Sc3ZrO6 in #11, Br-for-O substitution (BrO) (site 2 of 6), 1 in 24; MACE-MPA-0 (machine-learned potential); substitutional energy: 6.2 eV